Computed values

At the r2SCAN+rVV10 level, (NH4)2ReF6 (#164) shows a nearest neighbours (N–H) of 1.02 Å and a nearest neighbours (Re–F) of 1.96 Å.

According to DFT-r2SCAN, CsNa2Cu3As2 (R-3m) has a nearest neighbours (Cu–As) of 2.36 Å, a nearest neighbours (Na–As) of 3.04 Å and a nearest neighbours (Cs–As) of 3.77 Å.

At the DFT-r2SCAN level, Ca2Pd2Ge (Fdd2) shows a nearest neighbours (Pd–Ge) of 2.50 Å and a nearest neighbours (Ca–Pd) of 3.02 Å.

According to r2SCAN+rVV10, intermetallic Ba3InBi3 (#62) has a nearest neighbours (In–Bi) of 2.99 Å and a nearest neighbours (Ba–Bi) of 3.48 Å.

According to r2SCAN+rVV10, Tl2Y2ZrSe6 (thallium yttrium zirconium selenide) (#12) has a nearest neighbours (Zr–Se) of 2.71 Å, a nearest neighbours (Y–Se) of 2.85 Å and a nearest neighbours (Tl–Se) of 3.23 Å.

At the r2SCAN+rVV10 level, C13H15CuN3O5 (#7) shows a nearest neighbours (H–O) of 0.98 Å, a nearest neighbours (H–C) of 1.08 Å, a nearest neighbours (C–O) of 1.25 Å, a nearest neighbours (N–C) of 1.33 Å, a nearest neighbours (C–C) of 1.39 Å and a nearest neighbours (Cu–O) of 1.95 Å.

At the DFT-r2SCAN level, Sc6AsP2Se3 (#12) shows a nearest neighbours (Sc–P) of 2.60 Å, a nearest neighbours (Sc–As) of 2.67 Å and a nearest neighbours (Sc–Se) of 2.75 Å.

At the DFT-r2SCAN level, intermetallic RhAuSn2 (#164) shows a nearest neighbours (Rh–Sn) of 2.69 Å and a nearest neighbours (Rh–Au) of 2.76 Å.